When Si-N bond breaking by F⁻(aq) in SiCN modeled as a Si(OH)3-NHSi(CH3)3 cluster (3 additional explicit water molecules, 1 M etchant, associative pathway, not the lowest path found) is calculated with PBE0-D3(BJ)/SMD//B3LYP-D4 (remark: this method missed its lab check; ωB97M-V's Si-N barriers are far below those from measured etch rates), the effective activation Gibbs energy at 25 °C (maximum rise above the lowest preceding minimum, reactants included) is 81.1 kJ/mol.